aqueous H₂O + Si(OH)₃(Ge(SiH₃)₃) reaction that gives Si(OH)₄ + GeH(SiH₃)₃, undissociated molecules at 1 mol/L in pure water, no explicit solvent; r2SCAN-D4/SMD//B3LYP-D4 (remark: checked against only a few measurements); G(products) − G(reactants) at 25 °C -97.7 kJ/mol
subsurface interstitial F under the stepped Ir(211) surface, the most weakly bound atom of an adsorbed layer of 5.5 F atoms/nm² (4 per cell), with the others left on the surface, most stable site up to 2.15 Å deep; rev-vdW-DF2 (remark: this method missed its lab check on pure metals; a host atom moved far off its site; metastable, as a structure with a displaced host atom lies lower); ΔE relative to on-surface F 4.81 eV
the reaction Ti(N(CH3)2)2Cl2* → Ti(N(CH3)2)2Cl* + Cl* on Si-terminated C49-TiSi2(021) (axes a < c < b); harmonic transition-state theory on optB88-vdW//rev-vdW-DF2 (remark: the same calculation in rev-vdW-DF2 missed its lab check on barriers; no saddle, as the path falls straight to the products); log10 of the forward rate constant in s⁻¹ at 200 °C 10.8; log10 of the forward rate constant in s⁻¹ at 300 °C 11.0; log10 of the forward rate constant in s⁻¹ at 400 °C 11.2; log10 of the reverse rate constant in s⁻¹ at 300 °C, per site at unit coverages 8.0; log10 of the reactive sticking coefficient at 300 °C 0.0
clean (110) surface of molybdenum, band of the rock of CH3 bonded to C (mixed with the wag of CH2 bonded to C and Zn; the 4th highest in wavenumber of 5 such; 2 modes per cell) at the reacting site after the step ZnEt2 → ZnEt* + Et*, 1.1 nm² cell; r2SCAN+rVV10 (remark: such values missed their lab check in r2SCAN+rVV10; the product may have lower forms); harmonic vibrational frequency (intensity-weighted average) 937 cm^-1; harmonic frequency with H replaced by D 688 cm^-1
Ru at the coincidence interface of Mo(110) with N-terminated wurtzite AlN(000-1), one solute atom per 0.84 nm², matched at 6:5 surface cells, rotated by 19.5°, AlN strained by 1.4% and -0.6%; r²SCAN (remark: this method missed its lab check; an idealized interface, with no sites tried inside the AlN); Rice-Wang change in work of separation per solute atom, solute on the Mo fracture surface (negative if embrittling) 0.02 eV; segregation-induced change in ideal work of fracture per unit area, solute ending up on the Mo fracture surface 0.00 J m-2
clean α-Al₂O₃(0001) surface, reaction AlCl3* + TMEDA(g) → AlCl3(TMEDA)* (TMEDA = tetramethylethylenediamine) at a top Al atom (originally bonded to 3 O), 1.37 nm² cell; r2SCAN+rVV10 (remark: not checked against measurements; a state may be metastable); reaction energy of ligand uptake 0.21 eV
amorphous oxide with a metal composition of In:Ga:Zn = 3:2:1, Ga atom (bonded to 5 O; 3.64 Å from the defect) at an O vacancy (charge 0; the missing O was bonded to 1 In and 2 Ga; nearest metals Ga at 1.5 Å, In at 1.9 Å, Ga at 2.2 Å, Ga at 3.4 Å and Ga at 3.5 Å); r²SCAN (remark: such values missed their lab check; a learned potential made the glass); NQCC C_Q for Ga-71 12.5 MHz; quadrupole asymmetry parameter η 0.34
H-covered GaP(001)-2×2, neutral O atom on P's site, one H on each dimer, 1.18 nm² cell; HSE06-D3(BJ)//r2SCAN+rVV10 (remark: r2SCAN+rVV10 missed its lab check; includes a rearrangement of the surface; the dopant has lost some of that site's bonds); segregation energy from the ninth atomic layer to the top atomic layer (a covered site) (negative if favourable) -1.51 eV; segregation energy from the ninth atomic layer to the top atomic layer (a threefold site next to one anion) (negative if favourable) -0.96 eV; segregation energy from the ninth to the fifth atomic layer (negative if favourable) -0.27 eV
(111) face of bare aluminum, ordered monolayer of the phosphonic acid C4H11O3P (R-PO(OH)2 → RPO3* + H2, R = butyl); optB88-vdW on rev-vdW-DF2 geometries (remark: this kind of calculation missed its lab check; at one density or more, the molecules pull a cation off the surface, and may etch it); packing density with the lowest energy per molecule among 3.63, 4.15 and 4.84 4.84 molecules/nm²
a shorted capacitor of polar (Pca21) Hf0.5Zr0.5O2 (001) between Ta-ended TaN(111) electrodes, 8 cation planes thick, ordered alloy, rock-salt TaN strained to fit the film, abrupt single-domain model, polarization counted from cubic fluorite, with 1/2 F added for each outermost cation at its top interface, polarized toward the top interface, at the interface that the polarization points away from; r2SCAN+rVV10 (remark: not checked against measurements; an electrode reconstructed); interfacial O–Ta contact density (O in the film, Ta in the electrode) 22.7 per nm²; min. contact length (film O to electrode Ta) 2.12 Å; mean interfacial bond length between film O and electrode Ta 2.18 Å; interfacial Zr–Ta contact density (Zr in the film, Ta in the electrode) 13.9 per nm²; min. contact length (film Zr to electrode Ta) 2.92 Å; mean interfacial bond length between film Zr and electrode Ta 3.45 Å
amorphous oxide with a metal composition of In:Ga:Zn = 1:4:1, Ga atom (bonded to 4 O at 1.80 to 1.86 Å), defect-free, quenched sample 6; HSE06 on r2SCAN geometries (remark: such values missed their lab check; a learned potential made the glass); NQCC C_Q for Ga-71 -18.5 MHz
Pt₂Si in I4/mmm, in shear on (010) along [100], other stresses relaxed; r²SCAN (remark: not checked against measurements; the crystal gives way abruptly); critical engineering shear strain at the stress peak 3.9 %
beta-Ga₂O₃ in C2/m, Si atom occupying an O lattice site (SiO), threefold (two tetrahedral Ga neighbors) O site, neutral, Si relaxed off the site, 1e20 defects/cm³, averaged over directions; HSE06 (partly with r2SCAN force constants) + T-matrix and Boltzmann transport (remark: the same calculation in r2SCAN missed its lab check); κ_L (300 K, defect mass perturbation only) 16.1 W/m-K; lattice thermal conductivity at 300 K with defect scattering from force-constant changes only 13.0 W/m-K
bixbyite In2O3 in Ia-3, Zr on In's site next to interstitial O, charge 0, spin 1/2, on the In site with 6 O at a mean 2.19 Å, about C1 symmetry, nucleus: In with 6 O at 2.12 to 2.27 Å, 2.59 Å from the atom with the most spin; PBEsol on HSE06 geometries (remark: this charge is never the stable one; the isotropic part lacks core polarization); A_iso(¹¹⁵In) -49.2 MHz; axial component of the ¹¹⁵In hyperfine tensor, (A∥ − a_iso)/2 2.96 MHz
AlN, Be–Mg complex (BeAl–MgAl), charge 0, spin 1, about C1 symmetry, nucleus: Al with 4 N at 1.87 to 1.90 Å, 1.89 Å from the atom with the most spin; HSE; e²qQ/h of ²⁷Al 5.15 MHz; η 0.28; net unpaired spin inside the atomic Voronoi polyhedron -0.002 electrons; s-orbital spin population in the atom's PAW sphere -0.003 electrons; l = 1 component of the spin population in the atom's PAW sphere -0.005 electrons; d-orbital spin population in the atom's PAW sphere 0.004 electrons
ZrSiO₄ in I4₁/amd, P–vacancy complex (PSi–VO), charge 0, spin 1/2, about Cs symmetry, nucleus: P with 3 O at 1.60 to 1.63 Å, part of the defect, 3.08 Å from the atom with the most spin; PBEsol on HSE06 geometries (remark: the isotropic part lacks core polarization; in a test radical the isotropic part was over 25% off the all-electron value); A_iso(³¹P) 918 MHz; ³¹P anisotropic hyperfine coupling constant b (A∥ = a + 2b) 18.0 MHz
rutile TiO₂ in P4₂/mnm, Pd atom occupying a Ti lattice site (PdTi), charge +1, spin 1/2, about C1 symmetry, nucleus: Pd with 6 O at 1.94 to 1.98 Å, part of the defect, 1.94 Å from the atom with the most spin; PBEsol on HSE06 geometries (remark: transition-metal guests' couplings missed their lab check; a lower, rearranged state exists; the orbital term is left out, and may be large); b(¹⁰⁵Pd) [A∥ = a + 2b] 8.74 MHz
Co(CO)₃(NO) adsorbate on the CoAl(110) slab with mixed Al–Co termination and a pre-existing adlayer of 2.2 CH₃CH(CH₂)CH₃ units per nm², 0.91 nm² cell; rev-vdW-DF2 (remark: an adsorbed state may be short-lived; it may split as it lands); d_min(Co_ads-Co_surf) 2.61 Å; shortest Co-Al distance (adsorbate Co, surface Al) 2.88 Å; shortest C-Co distance (adsorbate C, surface Co) 1.80 Å; shortest C-Al distance (adsorbate C, surface Al) 2.34 Å; shortest O-Al distance (adsorbate O, surface Al) 1.99 Å; shortest N-Co distance (adsorbate N, surface Co) 1.73 Å
diamond (C), substitutional Cd (CdC), net spin 1 μB at charge -1 and 0 μB at charge -2; r²SCAN (remark: such values missed their lab check); spectral width of the emission at T = 0 K (e⁻ capture, initial q = -1) 0.17 eV
Ti₅Si₃ thermal ALD with alternating Ti(C₆H₆)₂ and SiH₃CH₃ pulses, Ti(C₆H₆)₂ first, on Ti₅Si₃(0001) with mixed Si–Ti termination, doses: 10 Pa for 2 s then 100 Pa for 10 s, with 5 s purges; a mean-field microkinetic model on rev-vdW-DF2 (worse than guessing on published processes) (remark: this model missed its lab check; growth from the precursor alone may be false; the model has no sink for the precursor's carbon, so any that stays limits growth; no growth of Ti5Si3; that may be false, as this functional puts deposition too far uphill; the lack of growth may be false, as a ligand can't leave in the model); net Si loading per cycle at T = 100 °C 0.00 atoms/nm²; net Ti loading per cycle at T = 100 °C 0.00 atoms/nm²
the gas-phase oxidative addition Ir(CH2CHCH2)(CO)3 + NH3 → IrH(CH2CHCH2)(NH2)(CO)3; PBE0-D3(BJ)//ωB97X-D3(BJ) (remark: the same calculation in ωB97M-V missed its lab check on transition metals' reaction enthalpies); 298 K reaction enthalpy 90.7 kJ/mol
clean (0001) surface of cobalt, C atom (in CH3; bonded to 3 H, and to 3 Co of the surface) of reacted SiMe3(NHSiMe3) (split into C5H16NSi2 (on Co) and CH3 (on Co)), coverage 0.68 per nm²; r2SCAN+rVV10 (remark: other products may be lower); internuclear distance of the carbon-hydrogen bond 1.11 Å; closest C–Co contact distance to the surface 2.16 Å; longest C–Co bond length to the surface 2.18 Å; z − z(top heavy atom of the adsorbate-free surface) 1.7 Å
1T-HfSe₂ monolayer, free-standing, with one top-side Se point vacancy and one Cd atom, where it lands from below; r2SCAN+rVV10 (remark: this method missed its lab check); out-of-plane position relative to the sheet center plane -4.36 Å
baddeleyite (ZrO₂), Ba atom occupying a Zr lattice site (BaZr), charge -1, spin 1/2, about C1 symmetry, nucleus: Zr with 7 O at 2.05 to 2.23 Å, 2.19 Å from the atom with the most spin; HSE (remark: this charge is never the stable one; the isotropic part is numerically unsure by about 3 MHz; the isotropic part lacks core polarization); smallest-magnitude principal value of the ⁹¹Zr hyperfine tensor 5.47 MHz; intermediate-magnitude principal value of the ⁹¹Zr hyperfine tensor 5.68 MHz; ⁹¹Zr principal hyperfine coupling constant of largest magnitude 6.49 MHz